Simulation summary

## the gas-phase reaction HfF2(OH)2 → HfF2(OH) + OH
ωB97M(2)//PBE0-D3(BJ) results
remark: not checked against measurements
bond dissociation enthalpy at 298 K: 549.2 kJ/mol

## pristine (010) facet of Pnma NiSi (smallest lattice constant b), surface Ni atom (bonded to 4 Si, and to Cl of the adsorbate; 0.2 Å above the adsorbate-free surface's top heavy atom) beside intact adsorbed TiCl4, coverage 0.89 × 10¹⁴ cm⁻²
r2SCAN ΔSCF on r2SCAN+rVV10 geometries results
remark: its lab check passed, but had no case like this; the thin slab distorts; the surface is metastable, as it has a lower form; may be in another magnetic state; its calibration, in a metal, may not carry over; at best metastable, as a reacted form is lower
core-level Ni 2p3/2 binding energy (from the Fermi level, calibrated to one measured line): 853.01 eV

## aqueous half-reaction [WO2(OH)2(H2O)2] + e⁻ ⇌ [WO(OH)4(H2O)]⁻
ωB97M-V/SMD//B3LYP-D4 with 12 explicit outer waters results
remark: the method's mean absolute error on like measurements is 0.19 V
standard reduction potential vs SHE: -0.69 V

## intermediate of the gas-phase reaction Hf(N(CH3)2)3Cp + cyclo[OSiH2OSiH2] → Hf(OSiH2OSiH2N(CH3)2)(N(CH3)2)2Cp, singlet, with both the old and the new bonds; second reactant: a molecular model of a siloxane ring of two Si; surface modeled: silica
PBE0-D3(BJ)//ωB97X-D3(BJ) results
remark: not checked against measurements
enthalpy at 298 K relative to the separated reactants: -115.8 kJ/mol

## Ge, substitutional Bi atom, charge state +1, free-carrier scattering neglected
PBEsol (partly with r2SCAN force constants) + T-matrix and Boltzmann transport results
remark: the same calculation in r2SCAN missed its lab check on dopants that give free carriers; the host's gap nearly or wholly closes in this functional
threshold defect concentration (lowering the lattice thermal conductivity at 300 K by 10%): 9.3e+18 cm⁻³
threshold defect concentration (lowering the lattice thermal conductivity at 300 K by 50%): 2.1e+20 cm⁻³

## clean Ru(0001) surface, band of the symmetric C-H stretch of CH3 bonded to N (4 modes per cell) at the reacting site after the step Hf(NMe2)4 → Hf(NMe2)3* + NMe2*, slab model with a cell area of 1.0 nm²
PBEsol results
remark: such values missed their lab check in r2SCAN+rVV10; the product may have lower forms
harmonic wavenumber (intensity-weighted mean): 2839 cm-1

## reaction HCOOH* + I* → HCOO* + HI* on the Mo(111) surface
r2SCAN+rVV10//rev-vdW-DF2 results
remark: not checked against measurements
reaction energy (each species adsorbed separately): 1.49 eV

## amorphous Ta2O5 with 4.7 OH per nm², reaction O-[C3H9Si]* + Ru(EtCp)2 → O-Ru(EtCp)* + [C3H9Si]EtCp (Ru(EtCp)2 = bis(ethylcyclopentadienyl)ruthenium) at a full inhibitor layer of (dimethylamino)trimethylsilane (bound by SiMe3(NMe2) + H* → SiC3H9* + C2H7N; 3.9 per nm²), 1.27 nm² cell, gas at 10 Pa
transition-state theory on ωB97M-V//r2SCAN+rVV10 results
remark: not checked against measurements; from a constrained structure, not a true saddle; one patch of a glass that a learned potential made; the slab has a lower form; with estimated vibrations
log10 of the reaction probability per collision (250 °C): -62.3

## clean Si(001)-2×1, with its top layer of Ge, reaction Ga (second layer) + Ge (top layer) → Ga (top layer) + Ge (second layer) (direct exchange between the top two layers; the two bonded atoms swap places directly, with no adatom or vacancy to help), 2.36 nm² cell
transition-state theory on HSE06-D3(BJ)//r2SCAN+rVV10 results
remark: not checked against measurements; its electronic state is in doubt
log10 of the rate constant of crossing the barrier in s⁻¹ (from an intermediate, 400 °C): 5.3
log10 of the rate constant of crossing the barrier in s⁻¹ (from an intermediate, 600 °C): 7.2
log10 of the rate constant of crossing the barrier in s⁻¹ (from an intermediate, 800 °C): 8.3
log10 of the rate constant of crossing the barrier in s⁻¹ (from an intermediate, 1000 °C): 9.1

## Al/F co-substituted tetragonal HfO2 of space group P42/nmc, with Al on 6.25% of cation sites and F on 3.12% of anion sites, zero pressure, one Hf30Al2O62F2 SQS
PBEsol results
remark: the same calculation in r2SCAN+rVV10 missed its lab check
energy relative to the polar Pca21 phase: 37.5 meV per formula unit

## bare Cu(111), reaction Ru(dmbd)(CO)3 → Ru(dmbd)(CO)2* + CO* (Ru(dmbd)(CO)3 = tricarbonyl(2,3-dimethylbutadiene)ruthenium) at a full inhibitor layer of acetic acid (bound by AcOH → C2H3O2* + ½ H2; 6.7 per nm²), 1.48 nm² cell
optB88-vdW//r2SCAN+rVV10 results
remark: not checked against measurements; a product has no bond to the surface, and might desorb; a surface atom is drawn up, over an unknown barrier
reaction energy (from the separated reactants to the adsorbed products): 1.23 eV

## reaction Ni(Cp)* → Ni* + (Cp)* on Al/Ni-terminated NiAl(110) precovered with 2.4 Ni(Cp) per nm², periodic surface cell of 1.64 square nanometres
harmonic transition-state theory on r2SCAN+rVV10//rev-vdW-DF2 results
remark: the same calculation in rev-vdW-DF2 missed its lab check on clean surfaces' barriers; the barrier may be too high, as the path starts above the reactants' lowest state; the saddle has no imaginary mode on a rigid slab; a lower path may have been missed; DFT didn't follow the whole path
log10 of the forward rate constant in s⁻¹ (200 °C): -3.5
log10 of the forward rate constant in s⁻¹ (300 °C): -0.6
log10 of the forward rate constant in s⁻¹ (400 °C): 1.5
log10 of the backward rate constant in s⁻¹ (300 °C, per site at unit coverages): 5.8

## MgO, Zn replacing Mg, ground-state configuration in each charge state
DD-r2SCAN results
remark: the supercell may bias an open shell's anisotropy; not checked against measurements
lowest principal value of the elastic dipole (positive if it expands the crystal) (charge +1, Fermi level at the valence band top): -0.2 eV
middle principal value of the elastic dipole (positive if it expands the crystal) (charge +1, Fermi level at the valence band top): -0.2 eV
highest principal value of the elastic dipole (positive if it expands the crystal) (charge +1, Fermi level at the valence band top): 3.5 eV

## wurtzite ZnO containing 33.3 at.% magnesium relative to total cations, (0001) film, +2% epitaxial strain, one Zn32Mg16O48 SQS supercell
LDA results
remark: not checked against measurements
static permittivity perpendicular to c (at fixed strain): 7.83
static permittivity along c (at fixed strain): 9.21

## gamma-CuTi [P4/nmm, #129], structure optimized with r2SCAN
HSE06 + Boltzmann transport with a constant relaxation time results
remark: the same calculation in r2SCAN missed its lab check on Hall coefficients for a constant mean free path; a component's sign depends on the scattering that is assumed
ordinary weak-field Hall coefficient at 295 K (negative if electron-like) (field along a): -1.30 ×10⁻¹⁰ m³/C
ordinary weak-field Hall coefficient at 295 K (negative if electron-like) (field along c): 0.952 ×10⁻¹⁰ m³/C
ordinary weak-field Hall coefficient at 295 K (negative if electron-like) (averaged over directions): -0.547 ×10⁻¹⁰ m³/C

## oxygen vacancy after NH addition in the near-interface region of an all-amorphous SiO2-on-InGaZnO4 stack (model #2), d_int = 1.7 Å (in a-SiO2, from interface #1)
HISS results
remark: one site in one model; includes a wider rearrangement of the stack; the passivant doesn't stay bonded at the defect; not checked against measurements
binding energy (positive if bound) relative to a free NH radical (Fermi level at the VBM of amorphous InGaZnO4): 4.71 eV
binding energy (positive if bound) relative to a free NH radical (Fermi level at mid-gap of amorphous InGaZnO4): 4.90 eV

## pair of neutral He and Sc atoms in vacuum, lowest state found, a positive value means Sc is the positive end of the dipole
scalar-relativistic r2SCAN results
dipole moment (1.2 Å apart): 0.31 D
dipole moment (1.3 Å apart): -0.22 D
dipole moment (1.4 Å apart): -0.67 D
dipole moment (1.5 Å apart): -1.04 D
dipole moment (1.6 Å apart): -1.33 D
dipole moment (1.8 Å apart): -1.66 D

## surface-hydroxylated m-HfO2(001) having 7.6 bridging hydroxyls (OH) per nm² and then taking up 5.7 HCl/nm², in-plane supercell area: 1.05 nm2
r2SCAN+rVV10 results
remark: a rebuilt layer, which a real surface needn't reach
mean Bader charge before the modification (surface O bonded to 1 H of the added atoms): -1.28 e
mean Bader charge after the modification (surface O bonded to 1 H of the added atoms): -1.28 e
mean length of the intact back bonds to Hf before the modification (surface O bonded to 1 H of the added atoms): 2.014 Å
mean length of the intact back bonds to Hf after the modification (surface O bonded to 1 H of the added atoms): 2.117 Å

## P21/c Hf0.5Zr0.5O2 with 6.25% of the cations replaced by Y, charge-balanced by O vacancies at 1.56% site concentration, εxx = εyy = +1% referred to the polar phase's (111) plane, this phase's own lowest-energy orientation, one SQS realization, Hf15Zr15Y2O63
r2SCAN+rVV10 results
remark: the monoclinic phase is strongly distorted
volume per cation site: 35.77 Å³
mean in-plane stress (positive if tensile): 5.8 GPa

## bond scission in CH2CH* yielding C2H2* + H* on Si-terminated TiSi(210) (axes chosen so that b < c < a)
r2SCAN+rVV10//rev-vdW-DF2 results
remark: the same calculation in rev-vdW-DF2 missed its lab check
activation barrier from the adsorbed reactant: 0.79 eV

## zinc-blende GaAs [F-43m], vacancy of As, charge +2, spin 1/2, about C3v symmetry, nucleus: As with 4 Ga at 2.41 to 2.48 Å, 2.41 Å from the atom with the most spin, mean of 3 alike
r2SCAN on HSE06 geometries results
remark: this charge is never the stable one
quadrupole coupling eQVzz/h of ⁷⁵As: 36.8 MHz
net spin on the atom (in its Voronoi cell): 0.017 electrons

## breakup of a C6 chain into CCCC and C2 (all adsorbed) on the cobalt/silicon-terminated (100) face of CoSi, chain-C6: a chain of bare carbon atoms
harmonic transition-state theory on rev-vdW-DF2 results
remark: this method missed its lab check on barriers; the barrier may be far too high, as the path may not begin at the reactant's lowest pose
log10 of the forward rate constant in s⁻¹ (200 °C): 2.3
log10 of the forward rate constant in s⁻¹ (300 °C): 4.0
log10 of the forward rate constant in s⁻¹ (400 °C): 5.2
log10 of the backward rate constant in s⁻¹ (300 °C, per site at unit coverages): 8.7

## inward hopping of N at the Ir (111) facet, 1.7 nitrogen atoms nm⁻², surface to subsurface (depth ≤ 2.15 Å), most stable site in each region
BEEF-vdW on rescaled rev-vdW-DF2 geometries results
overall barrier (without zero-point energy): 2.03 eV

## gaseous MgH(tBu), name: (tert-butyl)hydridomagnesium
ωB97M-V without VV10//ωB97X-D3(BJ) results
dipole moment: 0.26 D